When monoclinic Tb(OH)2Br in P21/m is calculated with HSE06 (remark: 4f levels left out), the theoretical band gap is 5.21 eV. We ran r2SCAN+rVV10 on triclinic C18H22CuN4O8S2 in P-1 and found that its Cu magnetic moment is 0.61 μ_B. When CaAgTl in P-6m2 is calculated with r2SCAN, the imaginary part of the dielectric constant due to interband transitions at 0.5 eV is 28, the imaginary part of the dielectric constant due to interband transitions at 0.75 eV is 12, the imaginary part of the dielectric constant due to interband transitions at 1 eV is 19, the imaginary part of the dielectric constant due to interband transitions at 1.25 eV is 13, the imaginary part of the dielectric constant due to interband transitions at 1.5 eV is 28 and the imaginary part of the dielectric constant due to interband transitions at 2 eV is 14. We ran r2SCAN on tetragonal SrMgBiH in P4/nmm and found that its atomic volume is 24.2 Å³ per atom. When triclinic Sb2(HPO3)3 in P-1 is calculated with r2SCAN, the P 3p PDOS per atom integrated over occupied states is 1.5, the band center ε_3p − E_VBM of occupied P states is -5.94 eV, the O 2p PDOS per atom integrated over occupied states is 5.0 and the band center ε_2p − E_VBM of occupied O states is -3.47 eV. We ran r2SCAN on tetragonal ordered SrPt2Ga0.5Al1.5 in P-4m2 and found that its Vzz(Sr) is 1.81 ×10²¹ V/m², its EFG asymmetry (Sr) is 0.26, its size of the Sr NMR quadrupolar coupling CQ is 13.3 MHz, its highest-frequency Sr NQR line is 2.21 MHz, its Vzz(Ga) is 0.90 ×10²¹ V/m² and its EFG asymmetry (Ga) is 0.00. When monoclinic Rb3Pm2SmO6 in C2/m is calculated with HSE06 (remark: 4f levels left out), the theoretical band gap is 4.90 eV. When orthorhombic RbCa2IO6 in Pnnm is calculated with r2SCAN, the hole effective mass along the b axis is 7.2 m_e, the hole mass parallel to the c-axis is 8.1 m_e and the hole eff. mass (a direction) is 19 m_e. We ran HSE06 on monoclinic CaPu4O12 in C2/m and found that its theoretical smallest direct gap is 2.11 eV. When orthorhombic CaGeSe2 in Pmn21 is calculated with r2SCAN+rVV10, the stiffness coefficient c44 is 20.2 GPa, the stiffness coefficient c55 is 48.6 GPa and the stiffness coefficient c66 is 21.6 GPa. When RbBiOsO6 in P312 is calculated with r2SCAN + spin-orbit coupling, the magnitude of the valence-band spin splitting is 17 meV and the conduction band spin-splitting energy is 200 meV. When Ba3Pd2Au3 in Cmcm is calculated with r2SCAN, the Fermi-level DOS including spin-orbit effects is 0.31 per eV per atom. We ran r2SCAN+rVV10 on Cs2RbKBr4 in P2/m and found that its size of the K NMR quadrupolar coupling CQ is 0.601 MHz and its highest-frequency K NQR line is 0.305 MHz. We ran r2SCAN on tetragonal LaIr2Al9 in I41/amd and found that its stiffness coefficient c11 is 224 GPa, its stiffness coefficient c12 is 76.2 GPa, its stiffness coefficient c13 is 82.7 GPa, its stiffness coefficient c33 is 176 GPa, its stiffness coefficient c44 is 53.8 GPa and its stiffness coefficient c66 is 78.4 GPa. When TlMnNpS4 in P21/m is calculated with HSE06, the theoretical band gap is 0.29 eV. When orthorhombic LaMg2Al10 in Fmmm is calculated with r2SCAN, the abs. cross section per particle volume (small sphere in water, 400–700 nm) is 6.5 μm²/μm³ and the abs. cross section per particle volume (small sphere in water, 700–1350 nm) is 1.5 μm²/μm³. When Cr7(PO4)6 in P-1 is calculated with r2SCAN+U, the Cr 3d PDOS per atom integrated over occupied states is 4.2, the band center ε_3d − E_VBM of occupied Cr states is -3.62 eV, the P 3p PDOS per atom integrated over occupied states is 1.0, the band center ε_3p − E_VBM of occupied P states is -8.23 eV, the O 2p PDOS per atom integrated over occupied states is 5.0 and the band center ε_2p − E_VBM of occupied O states is -6.04 eV. We ran r2SCAN on orthorhombic RuCuP in Pmn21 and found that its Vzz(Ru) is -3.33 ×10²¹ V/m², its EFG asymmetry (Ru) is 0.18, its size of the Ru NMR quadrupolar coupling CQ is 37.1 MHz, its highest-frequency Ru NQR line is 11.0 MHz, its Vzz(Cu) is -3.57 ×10²¹ V/m² and its EFG asymmetry (Cu) is 0.13. When tetragonal Ba2LaMg in P4mm is calculated with r2SCAN, the R(450 nm) is 53 %, the R(550 nm) is 56 %, the R(633 nm) is 56 % and the R(650 nm) is 57 %. We ran r2SCAN on monoclinic Eu2BiNbO6 in C2/m and found that its Js is 1.12 T. When hexagonal Pb5(PO4)3I in P63/m is calculated with r2SCAN, the hole mass parallel to the c-axis is 0.23 m_e. We ran r2SCAN+rVV10 on monoclinic Ba3TlBr in P21/m and found that its Ba 5p PDOS per atom integrated over occupied states is 5.9, its mean energy of the filled barium 5p states measured from the Fermi level is -14.59 eV, its Tl 6s PDOS per atom integrated over occupied states is 1.8, its mean energy of the filled thallium 6s states measured from the Fermi level is -6.26 eV, its Tl 6p PDOS per atom integrated over occupied states is 3.4 and its mean energy of the filled thallium 6p states measured from the Fermi level is -0.79 eV. When D019 Ni3Sn is calculated with r2SCAN, the optical dielectric constant (real part, 633 nm) is -6.0 and the imaginary permittivity ε″ at 633 nm is 18. When orthorhombic MnGaSe3 in Pnma is calculated with HSE06, the theoretical band gap is 0.00 eV.